amorphous indium gallium oxide with an atomic In:Ga ratio of 1:5, O atom (bonded to 1 In and 2 Ga; 2.34 Å from the defect) at an O vacancy holding two H (charge +2; as one H on metal and a hydroxyl; the missing O was bonded to 1 In and 2 Ga; nearest metals Ga at 1.8 Å, Ga at 1.9 Å, In at 2.3 Å, Ga at 3.1 Å and Ga at 3.3 Å); DFT-r2SCAN (remark: such values missed their lab check; a learned potential made the glass); C_Q (e²qQ/h) of ¹⁷O: 5.57 MHz; electric field gradient asymmetry parameter: 0.67
amorphous InGaZnO4 (cooled at 3 K/ps), O atom (bonded to 1 In, 1 Ga and 1 Zn; 2.74 Å from the defect) at an O vacancy with one H 2.2 Å away (charge -1; as H on metal; the missing O was bonded to 2 Ga and 1 Zn; the metals nearest to the vacant site are Ga at 1.6 Å, Ga at 1.6 Å, Zn at 2.1 Å, Ga at 3.2 Å and Zn at 3.4 Å); HSE06 on r²SCAN geometries (remark: such values missed their lab check; a learned potential made the glass; metals trap two of the electrons, and in HSE06 such forms are almost never as stable as charge +1); C_Q (e²qQ/h) of ¹⁷O: -4.87 MHz